Computed values

[r2SCAN + SOC] LuNiGa2 (space group Cmcm, No. 63), r2SCAN structure, axes a < c < b: ballistic conductance per unit area across the (111) plane = 0.512 ×10¹⁵ S/m²
[LAK] Nb7B6C3 (space group Cmmm, No. 65), r2SCAN structure, axes a < c < b: ballistic conductance per unit area across the (001) plane = 0.337 ×10¹⁵ S/m², ballistic conductance per unit area across the (100) plane = 0.348 ×10¹⁵ S/m², ballistic conductance per unit area across the (010) plane = 0.172 ×10¹⁵ S/m², ballistic conductance per unit area across the (110) plane = 0.347 ×10¹⁵ S/m², ballistic conductance per unit area across the (101) plane = 0.335 ×10¹⁵ S/m², ballistic conductance per unit area across the (011) plane = 0.336 ×10¹⁵ S/m²
[LAK] B27-TiB, r2SCAN structure, axes b < c < a: ballistic conductance per unit area across the (001) plane = 0.557 ×10¹⁵ S/m², ballistic conductance per unit area across the (100) plane = 0.505 ×10¹⁵ S/m², ballistic conductance per unit area across the (010) plane = 1.02 ×10¹⁵ S/m², ballistic conductance per unit area across the (110) plane = 0.936 ×10¹⁵ S/m², ballistic conductance per unit area across the (101) plane = 0.531 ×10¹⁵ S/m², ballistic conductance per unit area across the (011) plane = 0.891 ×10¹⁵ S/m²
[LAK] ZrNiSi (space group Pnma, No. 62), r2SCAN structure, axes b < a < c: ballistic conductance per unit area across the (111) plane = 0.0814 ×10¹⁵ S/m²
[HSE06 hybrid DFT] Ni3Ti-type ZrPd3, r2SCAN structure: ballistic conductance per unit area across the (0001) plane = 0.288 ×10¹⁵ S/m², ballistic conductance per unit area across the (10-10) plane = 0.202 ×10¹⁵ S/m², ballistic conductance per unit area across the (11-20) plane = 0.200 ×10¹⁵ S/m², ballistic conductance per unit area across the (10-11) plane = 0.212 ×10¹⁵ S/m²
[LAK] Li2AuSn (space group F-43m), r2SCAN structure: ballistic conductance per unit area across the (001) plane = 0.626 ×10¹⁵ S/m², ballistic conductance per unit area across the (110) plane = 0.621 ×10¹⁵ S/m², ballistic conductance per unit area across the (111) plane = 0.635 ×10¹⁵ S/m²
[r2SCAN + SOC] Na2In (space group C2221, No. 20), r2SCAN structure, axes a < c < b (remark: its Fermi surface is small, so slight doping could change this greatly): ballistic conductance per unit area across the (111) plane = 0.0250 ×10¹⁵ S/m²
[HSE06 hybrid DFT] Y5Ge4 (space group Cmce, No. 64), r2SCAN structure, axes b < c < a: ballistic conductance per unit area across the (001) plane = 0.262 ×10¹⁵ S/m², ballistic conductance per unit area across the (100) plane = 0.0570 ×10¹⁵ S/m², ballistic conductance per unit area across the (010) plane = 0.259 ×10¹⁵ S/m², ballistic conductance per unit area across the (110) plane = 0.230 ×10¹⁵ S/m², ballistic conductance per unit area across the (101) plane = 0.236 ×10¹⁵ S/m², ballistic conductance per unit area across the (011) plane = 0.266 ×10¹⁵ S/m²
[HSE06 hybrid DFT] L12 LaPb3 (space group Pm-3m), r2SCAN structure: ballistic conductance per unit area across the (001) plane = 0.712 ×10¹⁵ S/m², ballistic conductance per unit area across the (110) plane = 0.696 ×10¹⁵ S/m², ballistic conductance per unit area across the (111) plane = 0.687 ×10¹⁵ S/m²
[r2SCAN + SOC] Ba2Mg17 (space group R-3m, No. 166), r2SCAN structure: ballistic conductance per unit area across the (0001) plane = 0.369 ×10¹⁵ S/m², ballistic conductance per unit area across the (10-10) plane = 0.329 ×10¹⁵ S/m², ballistic conductance per unit area across the (11-20) plane = 0.326 ×10¹⁵ S/m², ballistic conductance per unit area across the (10-11) plane = 0.339 ×10¹⁵ S/m²
[r2SCAN meta-GGA] CaNi2Si2 (space group I4/mmm, No. 139) (remark: not checked against measurements): ballistic conductance per unit area across the (001) plane = 0.643 ×10¹⁵ S/m², ballistic conductance per unit area across the (100) plane = 0.831 ×10¹⁵ S/m², ballistic conductance per unit area across the (110) plane = 0.797 ×10¹⁵ S/m², ballistic conductance per unit area across the (101) plane = 0.829 ×10¹⁵ S/m², ballistic conductance per unit area across the (111) plane = 0.809 ×10¹⁵ S/m², average Sharvin conductance per unit area over all plane orientations = 0.793 ×10¹⁵ S/m²
[LAK] SrAg2 (space group Imma, No. 74), r2SCAN structure, axes a < b < c: ballistic conductance per unit area across the (111) plane = 0.421 ×10¹⁵ S/m²
[DFT (PBEsol)] PdBe12 (space group I4/mmm, No. 139), r2SCAN structure: ballistic conductance per unit area across the (001) plane = 0.422 ×10¹⁵ S/m², ballistic conductance per unit area across the (100) plane = 0.318 ×10¹⁵ S/m², ballistic conductance per unit area across the (110) plane = 0.300 ×10¹⁵ S/m², ballistic conductance per unit area across the (101) plane = 0.408 ×10¹⁵ S/m², ballistic conductance per unit area across the (111) plane = 0.396 ×10¹⁵ S/m²
[DFT (PBEsol)] CaRhIn (space group Pnma, No. 62), r2SCAN structure, axes b < a < c: ballistic conductance per unit area across the (111) plane = 0.522 ×10¹⁵ S/m²
[DFT (PBEsol)] Ta3AlC2 (space group P63/mmc), r2SCAN structure: ballistic conductance per unit area across the (0001) plane = 0.0896 ×10¹⁵ S/m², ballistic conductance per unit area across the (10-10) plane = 0.108 ×10¹⁵ S/m², ballistic conductance per unit area across the (11-20) plane = 0.108 ×10¹⁵ S/m², ballistic conductance per unit area across the (10-11) plane = 0.108 ×10¹⁵ S/m²
[r2SCAN meta-GGA] IrIn3 (space group P42/mnm, No. 136), r2SCAN structure: ballistic conductance per unit area across the (001) plane = 0.169 ×10¹⁵ S/m², ballistic conductance per unit area across the (100) plane = 0.143 ×10¹⁵ S/m², ballistic conductance per unit area across the (110) plane = 0.139 ×10¹⁵ S/m², ballistic conductance per unit area across the (101) plane = 0.150 ×10¹⁵ S/m², ballistic conductance per unit area across the (111) plane = 0.149 ×10¹⁵ S/m²
[r2SCAN + SOC] Lu3Ir (space group Pnma, No. 62), r2SCAN structure, axes c < a < b: ballistic conductance per unit area across the (001) plane = 0.193 ×10¹⁵ S/m², ballistic conductance per unit area across the (100) plane = 0.179 ×10¹⁵ S/m², ballistic conductance per unit area across the (010) plane = 0.194 ×10¹⁵ S/m², ballistic conductance per unit area across the (110) plane = 0.185 ×10¹⁵ S/m², ballistic conductance per unit area across the (101) plane = 0.183 ×10¹⁵ S/m², ballistic conductance per unit area across the (011) plane = 0.197 ×10¹⁵ S/m²
[r2SCAN + SOC] B19 WIr, r2SCAN structure, axes b < a < c: ballistic conductance per unit area across the (001) plane = 0.741 ×10¹⁵ S/m², ballistic conductance per unit area across the (100) plane = 0.825 ×10¹⁵ S/m², ballistic conductance per unit area across the (010) plane = 0.933 ×10¹⁵ S/m², ballistic conductance per unit area across the (110) plane = 0.954 ×10¹⁵ S/m², ballistic conductance per unit area across the (101) plane = 0.828 ×10¹⁵ S/m², ballistic conductance per unit area across the (011) plane = 0.924 ×10¹⁵ S/m²
[TASK] LuPt2Si2 (space group I4/mmm, No. 139) (remark: not checked against measurements; the lattice has imaginary phonons at 295 K in one or more functionals): ballistic conductance per unit area across the (001) plane = 0.723 ×10¹⁵ S/m², ballistic conductance per unit area across the (100) plane = 0.619 ×10¹⁵ S/m², ballistic conductance per unit area across the (110) plane = 0.601 ×10¹⁵ S/m², ballistic conductance per unit area across the (101) plane = 0.647 ×10¹⁵ S/m², ballistic conductance per unit area across the (111) plane = 0.620 ×10¹⁵ S/m², average Sharvin conductance per unit area over all plane orientations = 0.665 ×10¹⁵ S/m²
[HSE06 hybrid DFT] Bi2Ir2O7 (space group Fd-3m), r2SCAN structure: ballistic conductance per unit area across the (001) plane = 0.327 ×10¹⁵ S/m², ballistic conductance per unit area across the (110) plane = 0.328 ×10¹⁵ S/m², ballistic conductance per unit area across the (111) plane = 0.313 ×10¹⁵ S/m²
[HSE06 hybrid DFT] HfIrGe (space group Pnma), r2SCAN structure, axes b < a < c: ballistic conductance per unit area across the (001) plane = 0.423 ×10¹⁵ S/m², ballistic conductance per unit area across the (100) plane = 0.340 ×10¹⁵ S/m², ballistic conductance per unit area across the (010) plane = 0.376 ×10¹⁵ S/m², ballistic conductance per unit area across the (110) plane = 0.358 ×10¹⁵ S/m², ballistic conductance per unit area across the (101) plane = 0.394 ×10¹⁵ S/m², ballistic conductance per unit area across the (011) plane = 0.402 ×10¹⁵ S/m²
[r2SCAN + SOC] TaNiP2 (space group Pnma), r2SCAN structure, axes b < a < c: ballistic conductance per unit area across the (001) plane = 0.216 ×10¹⁵ S/m², ballistic conductance per unit area across the (100) plane = 0.307 ×10¹⁵ S/m², ballistic conductance per unit area across the (010) plane = 0.287 ×10¹⁵ S/m², ballistic conductance per unit area across the (110) plane = 0.296 ×10¹⁵ S/m², ballistic conductance per unit area across the (101) plane = 0.303 ×10¹⁵ S/m², ballistic conductance per unit area across the (011) plane = 0.284 ×10¹⁵ S/m²
[DFT (PBEsol)] Ti2AlC MAX phase (space group P63/mmc) (remark: not checked against measurements): ballistic conductance per unit area across the (0001) plane = 0.181 ×10¹⁵ S/m², ballistic conductance per unit area across the (10-10) plane = 0.541 ×10¹⁵ S/m², ballistic conductance per unit area across the (11-20) plane = 0.514 ×10¹⁵ S/m², ballistic conductance per unit area across the (10-11) plane = 0.536 ×10¹⁵ S/m², average Sharvin conductance per unit area over all plane orientations = 0.447 ×10¹⁵ S/m²
[r2SCAN + SOC] LuRuGe (space group Pnma, No. 62), r2SCAN structure, axes b < a < c: ballistic conductance per unit area across the (001) plane = 0.469 ×10¹⁵ S/m², ballistic conductance per unit area across the (100) plane = 0.320 ×10¹⁵ S/m², ballistic conductance per unit area across the (010) plane = 0.624 ×10¹⁵ S/m², ballistic conductance per unit area across the (110) plane = 0.557 ×10¹⁵ S/m², ballistic conductance per unit area across the (101) plane = 0.414 ×10¹⁵ S/m², ballistic conductance per unit area across the (011) plane = 0.602 ×10¹⁵ S/m²
[LAK] L12 TaRh3 (space group Pm-3m) (remark: not checked against measurements): ballistic conductance per unit area across the (001) plane = 0.748 ×10¹⁵ S/m², ballistic conductance per unit area across the (110) plane = 0.721 ×10¹⁵ S/m², ballistic conductance per unit area across the (111) plane = 0.734 ×10¹⁵ S/m², average Sharvin conductance per unit area over all plane orientations = 0.734 ×10¹⁵ S/m²
[DFT (PBEsol)] V2Al5Ge5 (space group Cmcm, No. 63), r2SCAN structure, axes a < c < b: ballistic conductance per unit area across the (001) plane = 0.299 ×10¹⁵ S/m², ballistic conductance per unit area across the (100) plane = 0.197 ×10¹⁵ S/m², ballistic conductance per unit area across the (010) plane = 0.263 ×10¹⁵ S/m², ballistic conductance per unit area across the (110) plane = 0.216 ×10¹⁵ S/m², ballistic conductance per unit area across the (101) plane = 0.225 ×10¹⁵ S/m², ballistic conductance per unit area across the (011) plane = 0.290 ×10¹⁵ S/m²
[HSE06 hybrid DFT] LaPt2B2C (space group I4/mmm, No. 139), r2SCAN structure: ballistic conductance per unit area across the (001) plane = 0.628 ×10¹⁵ S/m², ballistic conductance per unit area across the (100) plane = 0.519 ×10¹⁵ S/m², ballistic conductance per unit area across the (110) plane = 0.541 ×10¹⁵ S/m², ballistic conductance per unit area across the (101) plane = 0.542 ×10¹⁵ S/m², ballistic conductance per unit area across the (111) plane = 0.557 ×10¹⁵ S/m²
[HSE06 hybrid DFT] B2 LiPd, r2SCAN structure: ballistic conductance per unit area across the (001) plane = 0.667 ×10¹⁵ S/m², ballistic conductance per unit area across the (110) plane = 0.690 ×10¹⁵ S/m², ballistic conductance per unit area across the (111) plane = 0.732 ×10¹⁵ S/m²
[LAK] vulcanite CuTe (space group Pmmn, No. 59), r2SCAN structure, axes a < b < c (remark: without dispersion, so weakly bound layers or chains may lie too far apart; the lattice has imaginary phonons at 295 K in one or more functionals): ballistic conductance per unit area across the (111) plane = 0.597 ×10¹⁵ S/m²
[r2SCAN meta-GGA] LaNi (space group Cmcm, No. 63), r2SCAN structure, axes a < c < b: ballistic conductance per unit area across the (001) plane = 0.763 ×10¹⁵ S/m², ballistic conductance per unit area across the (100) plane = 0.625 ×10¹⁵ S/m², ballistic conductance per unit area across the (010) plane = 0.452 ×10¹⁵ S/m², ballistic conductance per unit area across the (110) plane = 0.614 ×10¹⁵ S/m², ballistic conductance per unit area across the (101) plane = 0.722 ×10¹⁵ S/m², ballistic conductance per unit area across the (011) plane = 0.726 ×10¹⁵ S/m²
[LAK] LiIrAl2 (space group Fm-3m, No. 225) (remark: not checked against measurements): ballistic conductance per unit area across the (001) plane = 0.891 ×10¹⁵ S/m², ballistic conductance per unit area across the (110) plane = 0.883 ×10¹⁵ S/m², ballistic conductance per unit area across the (111) plane = 0.871 ×10¹⁵ S/m², average Sharvin conductance per unit area over all plane orientations = 0.887 ×10¹⁵ S/m²
[LAK] LuGa3 (space group Pm-3m, No. 221) (remark: not checked against measurements): ballistic conductance per unit area across the (001) plane = 0.813 ×10¹⁵ S/m², ballistic conductance per unit area across the (110) plane = 0.814 ×10¹⁵ S/m², ballistic conductance per unit area across the (111) plane = 0.797 ×10¹⁵ S/m², average Sharvin conductance per unit area over all plane orientations = 0.813 ×10¹⁵ S/m²